Simulation summary

With r²SCAN, we obtain for a substitutional beryllium impurity at the hafnium site (Be$_{\mathrm{Hf}}$) in monoclinic HfO$_2$ (P2$_1$/c) (net spin moment: 0 μB for charge 0, 1 μB for charge -1, metastable defect configuration for charge 0) (remark: it has rearranged away from the named sites; the same atoms are lower as another defect; one charge is never the lowest (negative U)) a mass-weighted lattice relaxation ΔQ between the 0 and -1 charge states of 5.07 amu^½ Å and a maximum displacement of any atom between the q = 0 and q = -1 geometries of 0.56 Å.

With HISS, we obtain for a substitutional phosphorus impurity at the gallium site (P$_{\mathrm{Ga}}$) in zinc-blende GaAs (F$\bar{4}$3m) (μ$_{tot}$(q = +2) = 0 μB, μ$_{tot}$(q = +1) = 1 μB) a mass-weighted lattice relaxation ΔQ between the +2 and +1 charge states of 2.21 amu^½ Å and a maximum displacement of any atom between the q = +2 and q = +1 geometries of 0.11 Å.

Calculations on an interstitial platinum atom (Pt$_{\mathrm{i}}$) in low quartz (SiO$_2$) (net spin moment: 1 μB for charge -1, 0 μB for charge -2, metastable defect configuration for charge -1) with r²SCAN (remark: one charge is never the lowest (negative U)) yield a mass-weighted lattice relaxation ΔQ between the -1 and -2 charge states of 5.76 amu^½ Å and a maximum displacement of any atom between the q = -1 and q = -2 geometries of 0.47 Å.

Calculations on a substitutional silicon impurity at the nitrogen site (Si$_{\mathrm{N}}$) in wurtzite AlN (net spin moment: 0 μB for charge +5, 1 μB for charge +4, metastable defect configuration for charge +4) with DD-r²SCAN (remark: the same atoms are lower as another defect; it has rearranged away from the named sites; one charge is never the lowest (negative U); an unsure charge correction) yield a mass-weighted lattice relaxation ΔQ between the +5 and +4 charge states of 7.21 amu^½ Å and a maximum displacement of any atom between the q = +5 and q = +4 geometries of 0.95 Å.

Calculations on Ti on Si's site in diamond cubic Si (Fd-3m) (net spin 0 μB at charge 0 and 1 μB at charge -1) with HSE yield a mass-weighted lattice relaxation ΔQ between the 0 and -1 charge states of 0.61 amu^½ Å and a maximum displacement of any atom between the q = 0 and q = -1 geometries of 0.02 Å.

With HSE, we obtain for a substitutional rhenium impurity at the silicon site (Re$_{\mathrm{Si}}$) in β-Si$_3$N$_4$ (μ$_{tot}$(q = -2) = 1 μB, μ$_{tot}$(q = -3) = 0 μB) (remark: one charge is never the lowest (negative U)) a mass-weighted lattice relaxation ΔQ between the -2 and -3 charge states of 2.93 amu^½ Å and a maximum displacement of any atom between the q = -2 and q = -3 geometries of 0.41 Å.

With HSE, we obtain for a substitutional sulfur impurity at the silicon site (S$_{\mathrm{Si}}$) in 4H-SiC (k configuration on the Si sublattice, M(q = -1) = 1 μ_B, M(q = -2) = 0 μ_B) a mass-weighted lattice relaxation ΔQ between the -1 and -2 charge states of 1.28 amu^½ Å and a maximum displacement of any atom between the q = -1 and q = -2 geometries of 0.27 Å.

Calculations on an interstitial rhodium atom (Rh$_{\mathrm{i}}$) in corundum (Al$_2$O$_3$) (net spin moment: 0 μB for charge +3, 1 μB for charge +2, metastable defect configuration for charge +3) with HISS yield a mass-weighted lattice relaxation ΔQ between the +3 and +2 charge states of 1.47 amu^½ Å and a maximum displacement of any atom between the q = +3 and q = +2 geometries of 0.18 Å.

Calculations on interstitial H near the interface of SiO$_2$ on the polar faces of 4H-SiC (4.1 Å into the amorphous SiO2 from interface 2, the C face, (000-1), of 4H-SiC against SiO2, bonded to 1 O at charge +1, bonded to 1 Si at charge -1) with HSE (remark: one site in one model; a metastable level; this method missed its lab check; includes rebonding) yield a 1D configuration coordinate offset ΔQ, charge states 0/-1 of 4.6 amu^½ Å.

With r²SCAN, we obtain for a germanium self-interstitial (Ge$_{\mathrm{i}}$) in zinc-blende SiGe (F$\bar{4}$3m) (atomically ordered alloy, net magnetization 0 μB/cell (q = +2), 1 μB/cell (q = +1)) (remark: one charge is never the lowest (negative U)) a mass-weighted lattice relaxation ΔQ between the +2 and +1 charge states of 1.53 amu^½ Å and a maximum displacement of any atom between the q = +2 and q = +1 geometries of 0.07 Å.

Calculations on an interstitial molybdenum atom (Mo$_{\mathrm{i}}$) in hexagonal GaN (μ$_{tot}$(q = +3) = 3 μB, μ$_{tot}$(q = +2) = 2 μB) with HISS yield a mass-weighted lattice relaxation ΔQ between the +3 and +2 charge states of 2.39 amu^½ Å and a maximum displacement of any atom between the q = +3 and q = +2 geometries of 0.23 Å.

Calculations on a vacancy–hydrogen defect pair (V$_{\mathrm{O}}$–H$_{\mathrm{i}}$) in wurtzite ZnO (P6$_3$mc) (net spin moment: 0 μB for charge +3, 1 μB for charge +2, metastable defect configuration for charge +3) with DD-r²SCAN (remark: one charge is never the lowest (negative U); the pair isn't bound at some charges) yield a mass-weighted lattice relaxation ΔQ between the +3 and +2 charge states of 6.90 amu^½ Å and a maximum displacement of any atom between the q = +3 and q = +2 geometries of 0.65 Å.

With HSE, we obtain for Ga on Hf's site near the interface of amorphous HfO2 on amorphous InGaZn4O7 (3.8 Å into the amorphous HfO2 from interface 1, at a site bonded to 7 O) (remark: one site in one model; a metastable level; includes a wider rearrangement of the stack; not converged with the cell's size; its depth differs with its charge; this method missed its lab check; includes rebonding) a 1D configuration coordinate offset ΔQ, charge states +1/0 of 17.6 amu^½ Å.

Calculations on a zinc antisite on the indium site (Zn$_{\mathrm{In}}$) in InGaZnO$_4$ (P2/m) (cation-ordered model, 6-fold O-coordinated In site, mean neighbour distance 2.19 Å, spin moment 1 μB at charge 0 and 0 μB at charge -1, higher-energy local minimum at charge -1) with HSE yield a mass-weighted lattice relaxation ΔQ between the 0 and -1 charge states of 1.41 amu^½ Å and a maximum displacement of any atom between the q = 0 and q = -1 geometries of 0.09 Å.

Calculations on O vacancy in the vicinity of the a-In$_3$GaZn$_2$O$_8$/a-Al$_2$O$_3$ interface (at a depth of 3.9 Å in amorphous In$_3$GaZn$_2$O$_8$ from interface 1, with 1 Ga, 2 In and 1 Zn nearest neighbors) with HSE (remark: one site in one model; one charge is only metastable; the glass itself may hold the carrier; the defect moves or rebonds away from this site; not converged with the cell's size; a lower structure may be missing; this method missed its lab check; includes rebonding) yield a 1D configuration coordinate offset ΔQ, charge states +2/0 of 36.8 amu^½ Å.

With r²SCAN, we obtain for a substitutional lithium impurity at the gallium site (Li$_{\mathrm{Ga}}$) in monoclinic Ga$_2$O$_3$ (4-fold O-coordinated Ga site, mean distance 1.84 Å, total magnetic moment 1 μB for q = -1 and 0 μB for q = -2, metastable configuration for q = -2) a mass-weighted lattice relaxation ΔQ between the -1 and -2 charge states of 1.51 amu^½ Å and a maximum displacement of any atom between the q = -1 and q = -2 geometries of 0.11 Å.